DFT results

Crystal; Symmetry; Theory; net magnetization [Bohr magnetons per atom]
Bi12MnO20; C2; r²SCAN+U; 0.09